Computed values

[r2SCAN meta-GGA] trigonal Si4CGe3 in P3m1, No. 156: ΔE_f = 0.29 eV atom⁻¹
[r2SCAN meta-GGA] orthorhombic gallium oxide (GaO) in Immm, No. 71, at p = 4 GPa: d_max from O to its first coordination shell = 2.068 Å, relative volume variation = -3.532 %